With r2SCAN molecular dynamics, we obtain for the recoil ejection of Si(NH2) from the surface of rearranged form of α-cristobalite SiO2(101) with NH2 (single trajectory, recoil energy 25.7 eV, whole Si(NH2) group kicked along the outward surface normal, 3 Si–O bonds to the surface, group's Si atom 2.35 Å below the topmost atom, 1.63 nm² cell, 0 K) a magnetic moment summed over the atomic spheres of the Si(NH2) at 5.1 fs of 0.00 μ_B, a magnetic moment summed over the atomic spheres of the Si(NH2) at 10.35 fs of 0.00 μ_B, a magnetic moment summed over the atomic spheres of the Si(NH2) at 16.9 fs of 0.27 μ_B, a magnetic moment summed over the atomic spheres of the Si(NH2) at 24.75 fs of 0.23 μ_B, a magnetic moment summed over the atomic spheres of the Si(NH2) at 33.48 fs of 0.08 μ_B and a magnetic moment summed over the atomic spheres of the Si(NH2) at 43.61 fs of 0.00 μ_B.